{"formula": "Y2Cr2B3", "sg": "C2/m", "xc": "DFT (PBEsol)", "lowest zone-centre optic mode frequency (negative when imaginary) [cm-1]": 125.8}
{"formula": "C12H8AgN5O3", "sg": "C2", "case": "under 1 GPa", "xc": "rVV10", "lowest zone-centre optic mode frequency (negative when imaginary) [cm-1]": 21.17}
{"formula": "Cr3Fe", "sg": "Pm-3n", "xc": "PET-OMat-S (machine-learned potential)", "lowest zone-centre optic mode frequency (negative when imaginary) [cm-1]": 163.3}
{"formula": "C10H18Br2N4S2Sn", "sg": "P-1", "case": "under 3 GPa", "xc": "r2SCAN+D3(BJ)", "remark": "doubtful: the cells may differ in a second way, such as a distortion that only some of them made, so their differences needn't come from the stated change", "lowest zone-centre optic mode frequency (negative when imaginary) [cm-1]": 53.91}
{"formula": "TaRu2", "sg": "P6_422", "xc": "DFT (PBEsol)", "lowest zone-centre optic mode frequency (negative when imaginary) [cm-1]": -77.19}
{"formula": "LiHfCoGe", "sg": "F-43m", "xc": "HSE06 hybrid DFT", "lowest zone-centre optic mode frequency (negative when imaginary) [cm-1]": 189.7}
{"formula": "Sr2CoH5", "sg": "I4mm", "xc": "DFT-LDA", "lowest zone-centre optic mode frequency (negative when imaginary) [cm-1]": 134.4}
{"formula": "YZr8", "sg": "P6/mmm", "xc": "MACE-MPA-0 (machine-learned potential)", "lowest zone-centre optic mode frequency (negative when imaginary) [cm-1]": 67.42}
{"formula": "BeCd5S2Te4", "sg": "P3m1", "xc": "DFT (PBEsol)", "lowest zone-centre optic mode frequency (negative when imaginary) [cm-1]": 14.67}
{"formula": "Cr5Al", "sg": "C2/m", "xc": "DFT (PBEsol)", "lowest zone-centre optic mode frequency (negative when imaginary) [cm-1]": 194.7}
{"formula": "Ta6HfRu", "sg": "I4/mmm", "xc": "PET-MAD-S 1.6 (machine-learned potential)", "lowest zone-centre optic mode frequency (negative when imaginary) [cm-1]": 88.06}
{"formula": "Ta3Ti4", "sg": "I4/mmm", "xc": "r2SCAN meta-GGA", "remark": "doubtful: it relaxed to a cell whose proportions differ from the given one's by over 8%", "lowest zone-centre optic mode frequency (negative when imaginary) [cm-1]": 54.87}
{"formula": "TiCoGe", "sg": "P63/mmc", "xc": "MACE-MPA-0 (machine-learned potential)", "lowest zone-centre optic mode frequency (negative when imaginary) [cm-1]": -85.31}
{"formula": "CBrN", "sg": "P4/nmm", "case": "at 1.5 GPa", "xc": "vdW-DF3-opt1", "lowest zone-centre optic mode frequency (negative when imaginary) [cm-1]": 84.00}
{"formula": "ScCuGe", "sg": "P63/mmc", "xc": "PET-OMat-S (machine-learned potential)", "lowest zone-centre optic mode frequency (negative when imaginary) [cm-1]": -117.2}
{"formula": "Cu4Ag3Sn3", "sg": "P3m1", "xc": "MACE-MPA-0 (machine-learned potential)", "lowest zone-centre optic mode frequency (negative when imaginary) [cm-1]": 42.68}
{"formula": "Sc2TeN", "sg": "P4/mmm", "xc": "DFT (PBEsol)", "lowest zone-centre optic mode frequency (negative when imaginary) [cm-1]": -240.7}
{"formula": "ordered Mg0.4Cd0.6S0.8Se0.2", "sg": "I-4m2", "xc": "DFT (PBEsol)", "lowest zone-centre optic mode frequency (negative when imaginary) [cm-1]": 41.51, "relative permittivity εr (electronic contribution, averaged over directions)": 5.450, "mean long-wavelength refractive index": 2.334}
{"formula": "ordered Ba0.25Sr0.75TiO3", "sg": "Amm2", "xc": "rigid-ion Morse (force field)", "lowest zone-centre optic mode frequency (negative when imaginary) [cm-1]": 114.9}
{"formula": "FrKLiAuTe2", "sg": "P3m1", "xc": "PET-MAD-S 1.6 (machine-learned potential)", "lowest zone-centre optic mode frequency (negative when imaginary) [cm-1]": 32.15}
{"formula": "TiRhCuSn", "sg": "F-43m", "xc": "DFT (PBEsol)", "lowest zone-centre optic mode frequency (negative when imaginary) [cm-1]": 107.4}
{"formula": "RbAlI4O12", "sg": "C2", "xc": "MACE-MPA-0 (machine-learned potential)", "lowest zone-centre optic mode frequency (negative when imaginary) [cm-1]": -59.96}
{"formula": "C10H8N2S", "sg": "P-1", "case": "under 3 GPa", "xc": "MACE-MPA-0+D3(BJ) (machine-learned potential)", "remark": "doubtful: it relaxed to a cell whose proportions differ from the given one's by over 8%", "lowest zone-centre optic mode frequency (negative when imaginary) [cm-1]": 57.40}
{"formula": "TaCrPt6", "sg": "P-6m2", "xc": "DFT (PBEsol)", "lowest zone-centre optic mode frequency (negative when imaginary) [cm-1]": 62.43}
{"formula": "Li2PdS2", "sg": "Cmc2_1", "xc": "DFT (PBEsol)", "lowest zone-centre optic mode frequency (negative when imaginary) [cm-1]": 42.80}
{"formula": "BeOsSi", "sg": "I4mm", "xc": "SevenNet-l3i5+D3(BJ) (machine-learned potential)", "lowest zone-centre optic mode frequency (negative when imaginary) [cm-1]": 270.4}
{"formula": "Y4Hf3Si3O18", "sg": "Cm", "xc": "MACE-MPA-0 (machine-learned potential)", "lowest zone-centre optic mode frequency (negative when imaginary) [cm-1]": -167.1}
{"formula": "ZrTa2Fe3", "sg": "P4/mmm", "xc": "EAM (force field)", "lowest zone-centre optic mode frequency (negative when imaginary) [cm-1]": 81.49}
{"formula": "Zn2MnO3", "sg": "P-3m1", "xc": "PET-OMat-S (machine-learned potential)", "lowest zone-centre optic mode frequency (negative when imaginary) [cm-1]": 102.7}
{"formula": "In5MnPt6", "sg": "Immm", "xc": "DFT (PBEsol)", "lowest zone-centre optic mode frequency (negative when imaginary) [cm-1]": 21.52}
{"formula": "AuPd4", "sg": "R-3m", "xc": "PET-OMat-S (machine-learned potential)", "lowest zone-centre optic mode frequency (negative when imaginary) [cm-1]": 43.86}
{"formula": "MnCo3", "sg": "P-6m2", "xc": "r2SCAN meta-GGA", "remark": "doubtful", "lowest zone-centre optic mode frequency (negative when imaginary) [cm-1]": 45.35}